With PET-OMat-S (machine-learned potential), we obtain for tetragonal LuPtC₂ [P4/nmm] a lowest optical phonon at the zone centre (negative if imaginary) of -147.6 cm⁻¹.